Calculated properties

We ran LAK on HfNb₂Si₃ [Cmmm] (remark: doubtful: it includes the strain energy of another functional's geometry) and found that its energy of formation is -0.27 eV per atom.

When Tm₃Fe₂Zn₂ [Pnma] is calculated with DFT-PBE, the energy of formation is -0.12 eV per atom.

We ran DFT-PBE on CsCl-type KI and found that its energy of formation is -1.52 eV per atom. As measured, KI (NaCl type, Fm-3m) has a formation enthalpy of -327.6 kJ/mol (298 K).

We ran PET-MAD-S 1.6 (machine-learned potential) on TaPI [P3m1] (remark: doubtful: it includes the strain energy of another functional's geometry) and found that its energy of formation is -0.37 eV per atom.

When Ge₇C [P3m1] is calculated with DFT-PBE, the energy of formation is 0.34 eV per atom.

When Bi₂FeInO₆ [R3] is calculated with DFT-r2SCAN (remark: doubtful: it includes the strain energy of another functional's geometry), the energy of formation is -1.52 eV per atom.

We ran DFT-PBE on Pt₂Pd₂GeSi₃ [Pm] (remark: doubtful: it includes the strain energy of another functional's geometry) and found that its energy of formation is -0.55 eV per atom.

We ran DFT-PBEsol on Li₂Nb₄O₁₁ [C2/m] and found that its energy of formation is -2.58 eV per atom.

When rock-salt SiC [Fm-3m] is calculated with RPBE (remark: doubtful: it includes the strain energy of another functional's geometry), the energy of formation is 0.53 eV per atom. In the lab, SiC (phase not stated) shows a formation enthalpy of -65.3 kJ/mol (298 K).

When Pb₂ZrSnO₆ [I4mm] is calculated with SCAN (remark: doubtful: it includes the strain energy of another functional's geometry), the energy of formation is -2.21 eV per atom.

When Mo4S5Se3 [Pm] is calculated with r²SCAN+rVV10 (remark: doubtful: it includes the strain energy of another functional's geometry), the energy of formation is -0.93 eV per atom.

When δ-MoN [P63mc] is calculated with DFT-PBE, the energy of formation is -0.43 eV per atom. Experiment gives MoN (phase not stated) a formation enthalpy of -70 kJ/mol.